Relaxed structures from a DFT study of an O vacancy near the interface of orthorhombic Hf0.5Zr0.5O2(100) on amorphous Al2O3

They can include metastable forms and reference structures, such as a clean host or a free molecule. Learned potentials proposed many of the starting structures, and made any amorphous part.

A periodic cell (Al54Hf25O180Zr25, charge +2), relaxed in r2SCAN:
284
Lattice="11.3069 0 0 0.0483 11.343 0 0 0 24.4208" pbc="T T T"
O 6.199 1.572 0.099
O 7.112 3.951 0.074
O 3.633 8.17 0.09
O 7.501 8.654 0.132
O 4.511 10.731 0.064
O 1.4 3.386 0.158
O 4.67 4.453 0.24
O 8.633 6.077 0.3
O 10.092 10.126 0.384
O 8.956 2.174 0.453
O 1.826 10.983 0.498
O 11.213 6.467 0.675
Zr 6.422 11.092 0.99
Zr 1.918 1.633 1.141
Zr 4.135 6.381 1.058
Zr 8.832 4.211 1.248
Zr 11.089 8.415 1.252
Hf 9.873 0.628 1.54
Hf 5.525 3.017 1.478
Hf 1.126 5.025 1.473
Hf 3.262 9.712 1.46
Hf 7.528 7.204 1.578
O 3.794 1.786 1.79
O 10.668 3.999 2.049
O 8.188 10.935 1.966
O 1.555 8.582 2.063
O 5.916 6.138 2.252
O 9.464 7.896 2.44
O 0.412 1.12 2.48
O 2.836 5.607 2.543
O 5.088 10.197 2.466
O 7.302 3.384 2.578
O 6.07 1.19 2.706
O 3.871 7.984 2.72
O 1.653 3.361 2.791
O 10.603 10.235 2.829
O 8.351 5.652 2.855
O 7.105 8.543 3.13
O 2.647 10.927 3.108
O 9.39 1.763 3.198
O 4.878 3.891 3.237
O 0.423 6.301 3.196
Zr 4.352 0.626 3.739
Zr 8.833 9.648 3.735
Zr 11.157 2.875 3.797
Zr 2.119 7.407 3.808
Zr 6.569 5.108 3.913
Hf 7.563 1.821 4.098
Hf 3.082 4.068 4.144
Hf 9.901 6.346 4.103
Hf 5.325 8.643 4.105
Hf 0.818 10.878 4.1
O 3.175 2.002 4.631
O 0.938 8.838 4.64
O 7.722 11.1 4.625
O 10 4.309 4.659
O 5.441 6.612 4.71
O 0.153 1.26 5.125
O 9.216 8.081 5.106
O 4.687 10.378 5.126
O 6.946 3.507 5.206
O 2.428 5.812 5.159
O 5.804 1.286 5.372
O 1.316 3.537 5.413
O 8.097 5.813 5.406
O 3.556 8.119 5.381
O 10.36 10.358 5.411
O 8.851 2 5.826
O 4.368 4.282 5.843
O 11.117 6.547 5.847
O 6.619 8.836 5.815
O 2.086 11.059 5.832
Zr 1.957 1.771 6.419
Zr 8.757 4.071 6.432
Zr 4.228 6.36 6.43
Zr 11.012 8.619 6.412
Zr 6.512 10.886 6.401
Hf 9.987 0.599 6.725
Hf 0.974 5.13 6.742
Hf 7.771 7.409 6.723
Hf 5.506 2.858 6.758
Hf 3.263 9.684 6.751
O 3.796 1.693 7.293
O 10.597 3.965 7.302
O 6.087 6.244 7.258
O 1.547 8.558 7.289
O 8.328 10.801 7.303
O 0.462 1.093 7.744
O 2.748 5.636 7.741
O 7.274 3.393 7.783
O 9.531 7.94 7.775
O 5.056 10.185 7.811
O 6.161 1.135 8.033
O 8.462 5.659 7.996
O 3.907 7.944 8.008
O 10.664 10.188 8.023
O 1.623 3.37 8.056
O 9.411 1.748 8.482
O 4.904 3.959 8.494
O 0.389 6.273 8.466
O 7.171 8.498 8.465
O 2.692 10.796 8.501
Zr 4.398 0.574 9.048
Zr 6.626 5.156 9.022
Zr 2.128 7.377 9.022
Zr 11.117 2.853 9.06
Zr 8.855 9.707 9.079
Hf 9.891 6.391 9.349
Hf 0.831 10.821 9.296
Hf 7.614 1.853 9.414
Hf 3.102 4.011 9.367
Hf 5.389 8.577 9.408
O 5.368 6.535 9.834
O 3.203 1.964 9.933
O 0.939 8.809 9.907
O 10.067 4.362 9.987
O 7.722 11.17 9.966
O 0.197 1.184 10.323
O 2.434 5.728 10.269
O 7.002 3.578 10.371
O 9.31 8.114 10.42
O 8.061 5.893 10.536
O 4.744 10.332 10.528
O 10.313 10.435 10.626
O 5.748 1.343 10.702
O 1.315 3.473 10.725
O 3.527 8.066 10.678
O 6.782 8.899 11.015
O 8.896 2.021 11.162
O 4.358 4.241 11.214
O 11.13 6.611 11.189
O 2.111 10.907 11.199
Zr 1.901 1.554 11.537
Zr 8.649 4.167 11.637
Zr 4.112 6.278 11.649
Zr 11.079 8.762 11.636
Zr 6.536 10.875 11.694
Hf 0.828 5.063 11.885
Hf 7.89 7.431 11.943
Hf 3.408 9.555 12.112
Hf 10.03 0.618 12.157
Hf 5.358 2.756 12.17
O 5.92 6.84 12.353
O 10.48 4.119 12.649
O 8.451 10.694 12.699
O 3.458 1.978 12.754
O 2.368 5.932 12.762
O 1.518 8.551 12.796
O 0.409 1.625 12.944
O 7.096 3.428 12.956
O 8.362 5.728 13.064
O 9.684 8.112 13.118
O 11.111 10.361 13.126
O 6.146 0.95 13.206
O 5.223 9.82 13.226
O 3.826 7.728 13.451
O 7.4 8.268 13.832
O 9.433 1.972 13.901
Al 10.988 2.97 13.925
O 1.397 3.861 13.923
Al 5.638 7.834 13.883
O 2.879 10.471 13.902
Al 2.115 7.19 14.045
O 4.427 3.841 14.123
Al 8.682 9.525 14.06
Al 2.932 2.902 14.181
Al 1.21 9.946 14.181
Al 7.897 2.695 14.314
O 0.326 6.379 14.464
Al 7.669 5.722 14.663
Al 10.212 7.385 14.684
Al 6.392 0.327 14.822
O 5.944 6.107 14.816
Al 4.216 9.965 15.002
Al 4.478 5.199 15.194
O 8.091 4.135 15.35
O 1.577 8.449 15.291
O 7.778 10.555 15.262
Al 0.987 4.967 15.389
O 2.753 5.837 15.394
O 10.023 9.06 15.422
O 6.997 1.806 15.493
O 5.263 8.531 15.496
O 2.445 2.087 15.562
O 10.834 3.866 15.566
O 8.922 6.617 15.642
O 0.795 11.008 15.635
O 5.088 11.316 15.837
Al 1.755 0.883 16.509
Al 9.374 3.962 16.54
O 3.211 9.984 16.534
Al 11.014 10.012 16.566
Al 2.193 8.667 16.947
Al 8.22 10.343 16.944
O 4.452 4.935 16.96
Al 6.11 8.139 16.984
Al 7.33 2.001 17.174
O 9.085 2.346 17.232
O 1.137 5.244 17.242
Al 8.604 6.912 17.41
O 7.87 8.657 17.38
O 9.816 10.971 17.427
Al 2.907 5.693 17.457
O 6.704 6.481 17.454
Al 4.365 10.973 17.503
O 0.545 1.406 17.734
O 7.279 0.31 17.78
O 8.943 5.092 17.839
O 3.064 7.413 17.789
O 0.687 9.197 17.803
O 2.889 0.695 17.906
O 6.481 3.256 17.891
Al 5.936 4.879 17.896
O 5.322 9.379 17.907
Al 10.177 1.275 18.13
O 10.262 7.151 18.243
Al 0.2 5.888 18.604
O 5.071 0.019 19.202
Al 1.679 1.154 19.186
O 3.088 5.385 19.305
Al 11.284 8.38 19.27
Al 6.965 0.112 19.503
O 1.157 7.043 19.494
Al 8.917 5.11 19.616
Al 4.973 9.3 19.6
O 10.149 2.194 19.702
O 1.618 2.922 19.736
O 5.826 4.941 19.674
O 10.702 4.856 19.844
Al 3.017 7.27 19.767
O 3.18 9.21 19.84
O 7.989 6.788 19.932
O 5.021 7.54 19.913
O 9.721 9.135 19.891
O 0.541 11.281 19.996
O 8.75 0.224 20.143
O 6.727 9.797 20.241
O 6.79 1.676 20.305
O 4.412 2.822 20.316
Al 3.025 3.917 20.25
Al 0.023 3.272 20.421
O 8.093 3.797 20.355
Al 6.227 6.414 20.439
Al 8.171 8.541 20.382
O 2.754 0.577 20.542
Al 4.435 1.063 20.482
Al 6.219 3.389 20.512
Al 8.584 2.032 20.638
Al 10.297 10.682 20.675
Al 2.018 10.257 20.751
O 0.661 8.991 20.939
O 2.969 7.183 21.783
O 5.061 0.192 21.923
O 2.47 4.332 21.931
O 0.198 2.793 22.11
O 6.466 6.194 22.137
O 7.803 8.726 22.085
Al 6.387 10.243 22.172
O 6.208 3.482 22.311
O 8.747 2.114 22.389
O 0.326 6.367 22.449
Al 0.105 8.163 22.424
O 2.792 10.085 22.39
O 10.302 10.457 22.411
O 5.333 8.832 22.497
Al 2.03 5.936 22.652
Al 3.596 8.537 22.788
Al 1.798 2.978 22.909
Al 3.661 0.115 23.103
Al 6.634 7.731 23.156
O 9.839 7.886 23.237
O 2.77 1.599 23.339
Al 10.19 2.522 23.428
O 7.477 10.858 23.42
Al 7.325 2.475 23.451
Al 6.024 4.935 23.459
Al 8.865 9.521 23.481
Al 10.167 6.097 23.697
O 10.019 4.288 23.774
O 0.826 8.948 23.8
Al 0.274 10.693 23.819
O 11.144 1.113 24.198
O 2.391 5.838 24.369
O 5.92 6.653 24.36

A periodic cell (Al54Hf25O180Zr25, charge +1, net moment 1 μB), relaxed in r2SCAN:
284
Lattice="11.3069 0 0 0.0483 11.343 0 0 0 24.4208" pbc="T T T"
O 7.133 4.025 0.016
O 6.191 1.636 0.122
O 2.4 5.744 0.091
O 3.552 8.205 0.081
O 4.46 10.777 0.082
O 1.355 3.344 0.214
O 8.746 6.194 0.191
O 7.531 8.802 0.157
O 4.718 4.441 0.314
O 10.016 10.077 0.354
O 8.99 2.195 0.497
O 1.736 10.868 0.46
O 11.202 6.471 0.592
Zr 4.181 6.374 0.987
Zr 6.376 11.143 1.017
Zr 1.918 1.576 1.137
Zr 8.849 4.267 1.173
Zr 11.101 8.368 1.258
Hf 9.874 0.632 1.543
Hf 5.543 3.044 1.505
Hf 1.128 5.032 1.522
Hf 7.565 7.23 1.523
Hf 3.249 9.707 1.463
O 3.789 1.801 1.811
O 8.165 10.975 1.951
O 10.644 4.023 2.07
O 1.554 8.577 2.064
O 5.957 6.156 2.249
O 9.484 7.92 2.45
O 0.403 1.136 2.472
O 5.085 10.225 2.468
O 7.334 3.408 2.567
O 2.846 5.633 2.602
O 6.068 1.209 2.729
O 3.875 8.024 2.725
O 1.647 3.376 2.822
O 8.383 5.681 2.8
O 10.595 10.258 2.819
O 7.116 8.553 3.111
O 2.624 10.976 3.074
O 9.4 1.747 3.223
O 0.409 6.356 3.157
O 4.901 3.904 3.28
Zr 4.341 0.646 3.743
Zr 8.828 9.662 3.723
Zr 11.147 2.887 3.794
Zr 2.152 7.409 3.8
Zr 6.598 5.136 3.882
Hf 7.571 1.844 4.096
Hf 3.088 4.096 4.147
Hf 9.899 6.366 4.09
Hf 5.339 8.647 4.092
Hf 0.81 10.888 4.096
O 3.182 2.019 4.646
O 0.951 8.853 4.636
O 7.726 11.114 4.623
O 10.003 4.33 4.665
O 5.444 6.619 4.711
O 0.162 1.269 5.128
O 9.223 8.1 5.101
O 4.692 10.386 5.118
O 6.954 3.529 5.208
O 2.418 5.831 5.182
O 5.811 1.3 5.381
O 1.317 3.549 5.426
O 8.105 5.836 5.386
O 3.568 8.126 5.385
O 10.367 10.37 5.408
O 8.858 2.016 5.833
O 11.122 6.557 5.839
O 6.631 8.848 5.81
O 2.1 11.071 5.823
O 4.355 4.293 5.872
Zr 1.965 1.786 6.416
Zr 8.761 4.089 6.425
Zr 4.239 6.368 6.433
Zr 11.026 8.627 6.4
Zr 6.519 10.899 6.395
Hf 9.996 0.61 6.722
Hf 0.981 5.142 6.744
Hf 7.78 7.423 6.718
Hf 3.271 9.693 6.745
Hf 5.513 2.873 6.756
O 3.803 1.704 7.303
O 10.599 3.972 7.307
O 6.1 6.253 7.26
O 1.557 8.565 7.29
O 8.336 10.81 7.301
O 0.47 1.101 7.744
O 7.284 3.402 7.784
O 2.757 5.645 7.752
O 9.541 7.949 7.77
O 5.064 10.194 7.806
O 6.168 1.143 8.038
O 8.472 5.669 7.988
O 3.917 7.952 8.012
O 10.676 10.196 8.017
O 1.63 3.379 8.065
O 9.42 1.747 8.488
O 4.917 3.967 8.506
O 0.397 6.283 8.467
O 7.18 8.508 8.463
O 2.7 10.804 8.5
Zr 4.408 0.58 9.049
Zr 6.639 5.161 9.022
Zr 2.142 7.38 9.025
Zr 11.124 2.858 9.06
Zr 8.868 9.713 9.072
Hf 9.9 6.395 9.349
Hf 0.84 10.825 9.293
Hf 7.622 1.854 9.416
Hf 3.111 4.016 9.371
Hf 5.4 8.582 9.409
O 5.381 6.539 9.838
O 3.217 1.97 9.944
O 0.952 8.814 9.907
O 10.071 4.365 9.986
O 7.727 11.168 9.966
O 0.209 1.186 10.325
O 2.446 5.731 10.274
O 7.015 3.581 10.37
O 9.319 8.116 10.415
O 8.071 5.894 10.535
O 4.757 10.333 10.526
O 10.324 10.436 10.618
O 5.756 1.345 10.712
O 1.323 3.476 10.73
O 3.541 8.067 10.685
O 6.786 8.892 11.018
O 8.903 2.019 11.163
O 4.367 4.239 11.231
O 11.142 6.609 11.188
O 2.13 10.912 11.2
Zr 1.912 1.556 11.54
Zr 8.653 4.166 11.638
Zr 11.091 8.76 11.635
Zr 4.128 6.28 11.655
Zr 6.547 10.871 11.701
Hf 0.84 5.062 11.897
Hf 7.901 7.43 11.948
Hf 3.421 9.556 12.121
Hf 10.04 0.613 12.154
Hf 5.36 2.748 12.188
O 5.933 6.827 12.368
O 10.483 4.112 12.646
O 8.47 10.682 12.689
O 3.46 1.967 12.778
O 2.387 5.938 12.76
O 1.532 8.544 12.795
O 0.419 1.619 12.946
O 7.101 3.426 12.964
O 8.367 5.719 13.067
O 9.695 8.097 13.104
O 11.132 10.357 13.11
O 6.169 0.948 13.211
O 5.233 9.824 13.225
O 3.846 7.725 13.468
O 7.411 8.272 13.824
O 9.44 1.956 13.894
Al 10.995 2.961 13.92
O 1.401 3.874 13.886
Al 5.661 7.812 13.907
O 2.89 10.46 13.911
Al 2.131 7.183 14.051
Al 8.693 9.522 14.064
Al 2.923 2.905 14.193
O 4.433 3.821 14.15
Al 1.22 9.939 14.184
Al 7.906 2.678 14.315
O 0.34 6.362 14.462
Al 7.699 5.688 14.678
Al 10.222 7.369 14.675
Al 6.394 0.33 14.836
O 5.971 6.083 14.833
Al 4.233 9.949 15.012
Al 4.496 5.186 15.215
O 7.79 10.566 15.248
O 1.59 8.439 15.29
O 8.138 4.105 15.359
Al 1.002 4.947 15.391
O 2.769 5.821 15.395
O 10.056 9.05 15.382
O 6.985 1.819 15.498
O 5.298 8.523 15.515
O 2.35 2.163 15.589
O 10.861 3.826 15.567
O 8.937 6.603 15.633
O 0.792 11.011 15.624
O 5.068 11.331 15.822
Al 1.633 0.952 16.52
O 3.262 9.928 16.543
Al 9.411 3.886 16.567
Al 11.016 10 16.551
Al 2.213 8.65 16.944
Al 8.209 10.326 16.941
O 4.468 4.935 16.982
Al 6.141 8.153 17.017
Al 7.316 1.993 17.186
O 1.153 5.227 17.241
O 9.07 2.3 17.299
O 7.892 8.631 17.284
Al 8.634 6.91 17.412
O 9.808 10.908 17.418
Al 2.917 5.674 17.479
O 6.733 6.478 17.502
Al 4.328 11.009 17.501
O 7.264 0.295 17.745
O 0.425 1.402 17.766
O 9.01 5.065 17.827
O 3.071 7.396 17.802
O 0.718 9.205 17.783
O 2.769 0.657 17.867
O 6.488 3.259 17.922
Al 5.946 4.887 17.935
O 5.383 9.42 17.955
O 10.306 7.161 18.179
Al 10.07 1.168 18.291
Al 0.197 5.879 18.588
O 5.037 0.26 19.047
Al 1.596 1.142 19.174
Al 11.313 8.388 19.227
O 3.092 5.378 19.326
Al 6.878 0.127 19.463
O 1.156 7.031 19.495
Al 8.95 5.009 19.603
Al 5.024 9.24 19.64
O 1.625 2.922 19.739
O 5.861 4.96 19.704
O 10.172 2.241 19.776
Al 3.035 7.262 19.768
O 3.23 9.218 19.838
O 8.827 0.268 19.909
O 10.733 4.864 19.857
O 5.053 7.5 19.928
O 9.756 9.022 19.945
O 8.138 6.623 20.003
O 0.479 11.241 19.98
O 4.431 2.829 20.253
Al 3.045 3.898 20.258
Al 4.361 1.087 20.432
O 6.812 1.64 20.373
O 8.088 3.743 20.352
Al 6.33 6.436 20.443
O 6.47 10.034 20.408
O 2.69 0.573 20.513
Al 0.055 3.296 20.457
Al 6.221 3.371 20.489
Al 8.593 2.014 20.647
Al 10.229 10.621 20.634
Al 2.024 10.243 20.727
O 0.732 8.972 20.908
Al 8.902 7.905 21.011
O 2.915 7.251 21.756
O 4.904 0.327 21.956
O 2.624 4.21 21.983
O 0.202 2.784 22.135
Al 6.217 10.403 22.136
O 6.566 6.296 22.153
O 9.982 7.23 22.199
Al 0.423 7.803 22.209
O 7.905 8.768 22.155
O 6.164 3.535 22.284
O 8.707 2.083 22.41
O 2.745 10.062 22.397
O 10.131 10.525 22.382
O 0.69 6.079 22.555
O 5.342 8.898 22.554
Al 2.42 5.821 22.766
Al 3.624 8.542 22.787
Al 1.768 2.978 22.957
Al 3.562 0.114 23.123
Al 6.677 7.83 23.168
O 2.668 1.564 23.413
Al 7.249 2.538 23.399
Al 10.168 2.456 23.431
Al 5.966 5.024 23.417
O 7.329 11.007 23.369
Al 10.309 5.947 23.519
Al 8.702 9.85 23.473
O 10.011 4.221 23.741
O 0.538 8.792 23.669
Al 0.176 10.599 23.75
O 11.097 1.033 24.169
O 6.05 6.747 24.414

A periodic cell (Al54Hf25O180Zr25, charge +1, net moment 1 μB), relaxed in r2SCAN:
284
Lattice="11.3069 0 0 0.0483 11.343 0 0 0 24.4208" pbc="T T T"
O 7.047 3.859 0.117
O 8.549 6.14 0.127
O 3.621 8.185 0.055
O 4.433 10.753 0.107
O 6.127 1.531 0.188
O 1.419 3.422 0.167
O 6.749 8.616 0.289
O 10.076 10.311 0.324
O 8.901 2.153 0.427
O 4.555 4.274 0.398
O 1.729 10.903 0.514
O 11.107 6.493 0.604
Zr 4.188 6.401 1.035
Zr 6.362 11.007 1.041
Zr 1.897 1.651 1.136
Zr 8.798 4.294 1.173
Zr 11.002 8.523 1.188
Hf 1.095 5.09 1.442
Hf 7.784 7.414 1.539
Hf 3.224 9.677 1.458
Hf 9.872 0.696 1.571
Hf 5.526 2.936 1.576
O 3.754 1.747 1.882
O 6.087 6.216 1.94
O 10.627 3.953 1.99
O 1.555 8.451 1.975
O 8.185 10.92 1.967
O 0.423 1.151 2.5
O 2.843 5.64 2.517
O 5.054 10.188 2.514
O 7.335 3.404 2.603
O 9.558 7.946 2.565
O 3.901 7.971 2.691
O 6.055 1.173 2.789
O 1.638 3.407 2.774
O 8.433 5.701 2.782
O 10.61 10.277 2.795
O 2.618 10.872 3.124
O 9.383 1.754 3.246
O 0.423 6.23 3.198
O 7.164 8.574 3.196
O 4.907 3.992 3.255
Zr 4.309 0.613 3.774
Zr 11.155 2.921 3.781
Zr 6.627 5.173 3.792
Zr 2.112 7.414 3.756
Zr 8.859 9.715 3.792
Hf 7.551 1.868 4.138
Hf 3.076 4.109 4.117
Hf 9.919 6.382 4.127
Hf 5.34 8.658 4.089
Hf 0.808 10.905 4.107
O 3.165 2.03 4.628
O 5.426 6.594 4.599
O 0.913 8.844 4.609
O 9.983 4.33 4.654
O 7.725 11.137 4.664
O 0.144 1.298 5.133
O 2.424 5.836 5.138
O 6.924 3.594 5.189
O 9.222 8.127 5.159
O 4.693 10.389 5.153
O 5.803 1.318 5.406
O 1.31 3.567 5.401
O 8.102 5.865 5.36
O 3.567 8.132 5.356
O 10.363 10.394 5.404
O 6.596 8.839 5.833
O 2.091 11.079 5.829
O 8.821 2.038 5.855
O 4.311 4.285 5.865
O 11.121 6.568 5.858
Zr 1.955 1.804 6.414
Zr 8.742 4.117 6.419
Zr 4.231 6.368 6.395
Zr 11.018 8.644 6.416
Zr 6.51 10.908 6.422
Hf 9.985 0.637 6.732
Hf 0.981 5.146 6.739
Hf 7.781 7.437 6.724
Hf 3.273 9.691 6.747
Hf 5.495 2.896 6.755
O 6.089 6.245 7.221
O 3.791 1.712 7.301
O 10.59 3.979 7.295
O 1.556 8.568 7.279
O 8.335 10.813 7.309
O 0.466 1.117 7.741
O 2.757 5.665 7.724
O 7.275 3.414 7.775
O 9.55 7.957 7.794
O 5.06 10.199 7.824
O 6.158 1.152 8.045
O 8.464 5.685 7.981
O 3.918 7.957 7.996
O 10.673 10.212 8.011
O 1.625 3.396 8.051
O 9.412 1.754 8.49
O 4.909 3.978 8.504
O 0.398 6.278 8.471
O 7.179 8.507 8.47
O 2.695 10.803 8.498
Zr 6.634 5.171 9.015
Zr 2.141 7.387 9.017
Zr 4.4 0.585 9.056
Zr 11.117 2.869 9.056
Zr 8.868 9.717 9.085
Hf 0.837 10.825 9.297
Hf 7.613 1.86 9.421
Hf 3.106 4.019 9.368
Hf 9.899 6.403 9.357
Hf 5.394 8.589 9.412
O 5.375 6.543 9.828
O 3.206 1.977 9.937
O 0.939 8.811 9.904
O 10.06 4.368 9.98
O 7.72 11.171 9.97
O 0.202 1.191 10.315
O 2.444 5.735 10.26
O 7.007 3.592 10.36
O 9.309 8.121 10.431
O 8.066 5.899 10.537
O 4.748 10.341 10.529
O 10.321 10.436 10.617
O 5.748 1.35 10.717
O 1.314 3.48 10.719
O 3.536 8.074 10.676
O 6.772 8.89 11.023
O 8.892 2.022 11.162
O 4.354 4.24 11.227
O 11.131 6.607 11.189
O 2.119 10.914 11.194
Zr 1.901 1.557 11.534
Zr 8.642 4.174 11.643
Zr 4.119 6.286 11.649
Zr 11.079 8.757 11.649
Zr 6.537 10.871 11.71
Hf 0.833 5.06 11.893
Hf 7.893 7.431 11.961
Hf 3.414 9.559 12.125
Hf 10.024 0.61 12.155
Hf 5.35 2.754 12.19
O 5.924 6.817 12.369
O 10.477 4.108 12.64
O 2.374 5.949 12.75
O 8.465 10.672 12.688
O 3.457 1.952 12.767
O 1.524 8.544 12.796
O 0.412 1.61 12.938
O 7.095 3.429 12.955
O 8.358 5.722 13.082
O 9.691 8.087 13.127
O 11.121 10.356 13.113
O 6.187 0.955 13.219
O 5.219 9.842 13.222
O 3.841 7.729 13.457
O 7.394 8.28 13.82
O 9.431 1.948 13.882
Al 10.992 2.951 13.906
O 1.408 3.869 13.861
Al 5.653 7.796 13.915
O 2.876 10.461 13.91
O 4.434 3.806 14.131
Al 2.124 7.184 14.054
Al 8.692 9.515 14.071
Al 2.921 2.892 14.18
Al 1.207 9.937 14.19
Al 7.891 2.666 14.304
O 0.327 6.356 14.479
Al 7.707 5.69 14.71
Al 10.197 7.356 14.724
Al 6.396 0.326 14.844
O 5.969 6.074 14.839
Al 4.222 9.954 15.014
Al 4.5 5.165 15.204
O 8.151 4.088 15.344
O 1.582 8.439 15.293
O 7.79 10.559 15.252
Al 1.008 4.935 15.378
O 2.781 5.817 15.374
O 10.045 9.052 15.396
O 6.977 1.822 15.505
O 10.883 3.795 15.546
O 5.279 8.52 15.513
O 2.346 2.148 15.572
O 0.784 11.005 15.63
O 8.898 6.617 15.688
O 5.066 11.329 15.822
Al 1.647 0.937 16.518
Al 9.434 3.847 16.536
O 3.243 9.944 16.541
Al 11.02 9.986 16.566
Al 8.211 10.298 16.945
O 4.45 4.872 16.964
Al 6.108 8.145 17.027
Al 2.203 8.658 16.951
Al 7.328 1.982 17.19
O 1.178 5.198 17.222
O 9.084 2.27 17.287
O 7.856 8.616 17.316
O 9.809 10.888 17.428
Al 2.925 5.668 17.454
O 6.646 6.458 17.54
Al 4.34 11.001 17.506
Al 8.619 6.894 17.552
O 7.266 0.281 17.735
O 0.448 1.396 17.768
O 9.072 5.016 17.783
O 3.073 7.39 17.774
O 0.72 9.212 17.809
O 2.803 0.676 17.864
O 6.504 3.241 17.953
Al 5.904 4.846 17.951
O 5.349 9.425 17.95
O 10.375 7.166 18.107
Al 10.09 1.151 18.292
Al 0.235 5.885 18.556
O 5.056 0.234 19.073
Al 1.638 1.143 19.17
Al 11.273 8.352 19.237
O 3.122 5.372 19.298
Al 6.914 0.113 19.453
Al 9.008 4.974 19.543
O 1.181 7.031 19.493
O 8.25 6.65 19.61
O 1.673 2.92 19.739
O 5.882 4.962 19.744
Al 3.06 7.264 19.745
Al 5.025 9.271 19.656
O 10.204 2.258 19.76
O 10.782 4.867 19.828
O 5.032 7.504 19.833
O 8.883 0.267 19.885
O 3.227 9.217 19.868
O 0.526 11.238 19.949
O 9.706 8.96 20.029
Al 3.09 3.903 20.239
Al 6.438 6.539 20.164
O 6.868 1.638 20.348
O 4.471 2.824 20.288
Al 0.095 3.308 20.429
O 8.13 3.764 20.377
O 6.542 9.995 20.363
O 2.731 0.579 20.529
Al 4.414 1.073 20.465
Al 6.275 3.366 20.508
Al 8.638 2.015 20.636
Al 10.278 10.582 20.589
Al 2.02 10.254 20.727
O 0.701 8.986 20.905
Al 8.626 7.878 21.104
O 7.13 6.911 21.711
O 2.994 7.2 21.758
O 5.013 0.283 21.962
O 2.654 4.271 21.966
O 0.248 2.844 22.122
Al 6.402 10.324 22.143
O 9.837 7.277 22.228
Al 0.232 7.892 22.216
O 6.207 3.435 22.314
O 7.95 9.113 22.268
O 10.302 10.73 22.343
O 8.771 2.045 22.394
O 5.291 8.931 22.416
O 2.715 10.099 22.421
O 0.566 6.168 22.523
Al 2.252 5.872 22.684
Al 3.602 8.563 22.753
Al 1.832 2.992 22.93
Al 3.644 0.12 23.107
Al 6.46 7.759 23.128
O 2.721 1.571 23.402
Al 10.213 2.514 23.398
Al 8.918 10.11 23.36
Al 10.169 6.013 23.536
O 7.409 11.085 23.498
Al 7.378 2.315 23.556
Al 5.779 4.613 23.559
O 5.45 6.337 23.608
O 0.496 8.89 23.644
O 9.965 4.252 23.741
Al 0.298 10.742 23.75
O 11.188 1.188 24.224
O 2.458 5.834 24.41
